[PBEsol on HSE06 bands+SOC] Y2ScInN4 [P4mm], (001) biaxial strain, ε = +1% (remark: doubtful): mean mobility of electrons over crystal directions at 300 K = 114.2 cm²/(V s), mean mobility of electrons parallel to the strained plane at T = 300 K = 170.7 cm²/(V s), 300 K electron mobility, perpendicular to the plane of strain = 1.192 cm²/(V s), directionally averaged hole mobility at 300 K = 78.51 cm²/(V s), mean in-plane hole mobility at 300 K (plane of strain) = 104.1 cm²/(V s), 300 K hole mobility in the direction normal to the strained plane = 27.26 cm²/(V s)
[MACE-MPA-0 (machine-learned potential)] stannite-type Cu2ZnGeS4: wavenumber of the lowest-lying optical phonon at the Brillouin zone centre (negative if imaginary) = 77.04 cm-1
[rVV10] Te4AsP3Se2 [Cm] (remark: doubtful: the gap is so narrow that the bands may be crossed or inverted): calculated bandgap energy = 0.09 eV
[DFT-LDA] Heusler Co2MnGa [Fm-3m]: atomic volume = 10.8 Å³ per atom
[MS0] Al5As2Sb3 [I-4m2]: formation energy from the elements = -0.38 eV/atom
[r2SCAN meta-GGA] GaAl2N3 [P4/nmm], under 20 GPa: atomic volume = 8.1 Å³ per atom
[TASK] Mg2SnZn2Te5 [Imm2]: hole conductivity effective mass (directional harmonic mean) = 1.793 mₑ
[HSE06+D3] SiBr3 [R-3], at 4 GPa: calculated bandgap energy = 5.05 eV